zinc hafnium tin oxide (Zn2HfSnO6) (space group P21/c, #14), (010) surface plane, 10.7 Å film | MACE-MPA-0 (machine-learned potential) | surface energy σ: 1.01 J/m²
zinc iron telluride (ZnFeTe2) (space group P-3m1, #164), (11-20) surface plane, 10.4 Å film | DFT-PBE (remark: doubtful: it includes the strain energy of another functional's geometry) | surface energy σ: 0.43 J/m²